First-principles data

Formula & Case & Method & Remark & Ni 2p3/2 core-level binding energy relative to E$_{F}$ (calibrated against one experimental peak) [eV] \\
\hline
uncovered (111) face of nickel & surface Ni atom (bonded to 9 Ni, and to Cl of the adsorbate; level with the adsorbate-free surface's top heavy atom; one of 3 alike) beside the adsorbed product of the step MoO2Cl2 → MoO2Cl* + Cl*, coverage 1.20 per nm² & PBEsol ΔSCF on r2SCAN+rVV10 geometries & its lab check passed, but had no case like this; its calibration, in a metal, may not carry over; the product may have lower forms; about the mean of a spin-split line & 851.86 \\
bare NiSi(010), in the setting Pnma, whose b is the shortest axis & surface Ni atom (bonded to 5 Si, and to Ta of the adsorbate; 0.2 Å below the adsorbate-free surface's top heavy atom) beside intact adsorbed TaF5, coverage 0.89 per nm² & r2SCAN ΔSCF on r2SCAN+rVV10 geometries & its lab check passed, but had no case like this; the thin slab distorts; the surface is metastable, as it has a lower form; partly dissociated, with a bond stretched by over 18%; its calibration, in a metal, may not carry over; at best metastable, as a reacted form is lower & 853.92 \\